Calculated properties

We ran LAK on BaBiCdH (P3m1) and found that its theoretical band gap is 0.6 eV. When SnSi3 (Cm) (-1.5% biaxial strain in the (001) plane) is calculated with mBJ, the theoretical band gap is 0.7 eV. We ran r²SCAN on ZrTaAlC (P63mc) and found that its theoretical band gap is 0.0 eV. We ran HSE06 on Pd2V (Immm) and found that its theoretical band gap is 0.0 eV. We ran PBEsol on AuTi2V (P4/mmm) and found that its theoretical band gap is 0.0 eV. We ran HSE06+D3(BJ) on InS3Sb (Cmc21) and found that its theoretical band gap is 1.0 eV. When Cd3STe2 (Imm2) is calculated with HSE06, the theoretical band gap is 1.4 eV. When KO2SrTl (C2/m) is calculated with HSE06+D3(BJ), the theoretical band gap is 2.7 eV. We ran SOGGA11-X on AuBrCO (Pmmn) and found that its theoretical band gap is 5.9 eV. When Cd2HgMgSSe3 (Pm) is calculated with PBEsol, the theoretical band gap is 0.5 eV. When NbTa2W (F-43m) (in the Ta2WMo lattice) is calculated with TM, the theoretical band gap is 0.0 eV. When N4NbV2Zr (Pmm2) is calculated with HSE06, the theoretical band gap is 0.0 eV. We ran HISS on Au3MgTi2 (P4/mmm) and found that its theoretical band gap is 0.0 eV. When SeTe2 (R3m) ((0001) biaxial strain, ε = +2.4%) is calculated with MN15, the theoretical band gap is 1.5 eV. When AlC2Mo4Ti (P-6m2) is calculated with HSE06, the theoretical band gap is 0.0 eV. We ran revM06 on MgSnTe2 (P3m1) and found that its theoretical band gap is 3.1 eV.